- La5YAg4 (space group P4/mmm, No. 123): MS0 computed band gap 0.00 eV
- GaGe2Sb (space group I-42d, No. 122): HSE06 (remark: doubtful) computed band gap 0.26 eV
- ThCuAsO(100) surface (space group P4/nmm, No. 129), 3.9 Å thin film: PBEsol computed band gap 0.00 eV
- Na3Tl2Br5(100) surface (space group C2/m, No. 12), 18.9 Å thin film: rev-vdW-DF2 computed band gap 3.16 eV
- TaSn2(0001) surface (space group P6422, No. 181), 14.8 Å thin film: HSEsol+SOC computed band gap 0.00 eV
- LaRhSiN(100) surface (space group P4/nmm, No. 129), 5.9 Å thin film: r²SCAN+SOC computed band gap 0.00 eV
- BaMgAgGa(11-20) surface (space group R3m, No. 160), 7.0 Å thin film: HSE06 computed band gap 0.00 eV
- Mg2Sc2Zr(001) surface (space group I4/mmm, No. 139), 11.0 Å thin film: HSE06 computed band gap 0.00 eV
- MnFe2PdNi2 (space group P4/mmm), (110) surface, 3.7 Å film: r2SCAN computed band gap 0.00 eV
- IrCo4Pt (space group C2, No. 5): BEEF-vdW computed band gap 0.00 eV
- ordered Hg0.75Zn0.25Te (space group R3m, No. 160): HISS computed band gap 0.56 eV
- MnPdTe4(010) surface (space group C2/m, No. 12), 8.0 Å thin film: HLE17 computed band gap 0.00 eV
- Mn2AlSi(100) surface (space group I4/mmm, No. 139), 7.5 Å thin film: SOGGA computed band gap 0.00 eV
- ordered Rb0.2K0.8F, (110)-oriented film, approximately 11 Å thick, {321} in cubic notation, with sodium replacing the outermost potassium: r2SCAN computed band gap 5.22 eV
- CoPt2Ni (space group R-3m), (11-20) surface, 8.0 Å film: HSE06 computed band gap 0.00 eV
- AlB2-type HfB2 (space group P6/mmm), (10-11) surface, 10.6 Å film: HSE06 computed band gap 0.00 eV; vs experimental value: bulk HfB2 (P6/mmm): band gap = 0 eV (a metal, no gap)